Computed values

Compound	System	Method	Remark	Result
unfunctionalized TiN(100)	ordered monolayer of the phosphonic acid C6H2F5O3P (R-PO(OH)2 → RPO3H* + ½ H2, R = pentafluorophenyl), 3.74 molecules/nm², 2 per cell	rev-vdW-DF2	not checked against measurements	SAM formation energy per molecule vs the unfunctionalized surface and gas-phase precursor (negative if exothermic) -3.43 eV; grafting energy per unit area from the vapour onto the ungrafted surface (negative = favourable) -12.8 eV/nm²; work function of the surface without the monolayer 3.19 eV
pristine (110) facet of Ta	ordered monolayer of the sulfonic acid C8H18O3S (R-SO3H → RSO3* + ½ H2, R = octyl), 4.35 molecules/nm², 1 per cell	BEEF-vdW on rev-vdW-DF2 geometries	not checked against measurements	SAM formation energy per molecule vs the unfunctionalized surface and gas-phase precursor (negative if exothermic) -2.73 eV; work function of the surface without the monolayer 5.01 eV
pristine (111) facet of Ir	ordered monolayer of the phosphonic acid C6H7O3P (R-PO(OH)2 → RPO3* + H2, R = phenyl), 5.24 molecules/nm², 2 per cell	rev-vdW-DF2	not checked against measurements; a thicker slab probably binds a little more strongly	SAM formation energy per molecule vs the unfunctionalized surface and gas-phase precursor (negative if exothermic) -1.32 eV; grafting energy per unit area from the vapour onto the ungrafted surface (negative = favourable) -6.9 eV/nm²
bare tetragonal SrTiO3(001), TiO2-ended	ordered monolayer of the carboxylic acid C5H10O2 (R-COOH → RCOO* + H*, R = butyl, H* on a surface anion), 3.3 molecules/nm², 1 per cell	rev-vdW-DF2	not checked against measurements	SAM formation energy per molecule vs the unfunctionalized surface and gas-phase precursor (negative if exothermic) -2.52 eV; grafting energy per unit area from the vapour onto the ungrafted surface (negative = favourable) -8.3 eV/nm²
pristine (111) facet of Al	ordered monolayer of the amine C8H19N (R-NH2 → RNH2*, R = octyl), 4.15 molecules/nm², 2 per cell	r2SCAN+rVV10 on rev-vdW-DF2 geometries	not checked against measurements; a thicker slab binds a little more weakly	SAM formation energy per molecule vs the unfunctionalized surface and gas-phase precursor (negative if exothermic) -1.26 eV
unfunctionalized RuO₂(110)	ordered monolayer of the carboxylic acid C19H38O2 (R-COOH → RCOO* + H*, R = octadecyl, H* on a surface anion), 3.4 molecules/nm², 2 per cell	rev-vdW-DF2	not checked against measurements; r2SCAN+rVV10's magnetism here may be an artefact; without spin, though the layer may be magnetic	SAM formation energy per molecule vs the unfunctionalized surface and gas-phase precursor (negative if exothermic) -3.79 eV; grafting energy per unit area from the vapour onto the ungrafted surface (negative = favourable) -12.9 eV/nm²
bare Ni(111)	ordered monolayer of the alkyne C14H26 (R-C≡CH → RCC* + ½ H2, R = dodecyl), 5.5 molecules per nm², 2 per cell	rev-vdW-DF2	not checked against measurements	SAM formation energy per molecule vs the unfunctionalized surface and gas-phase precursor (negative if exothermic) -2.76 eV; grafting energy per unit area from the vapour onto the ungrafted surface (negative = favourable) -15.1 eV/nm²; work function of the surface without the monolayer 5.37 eV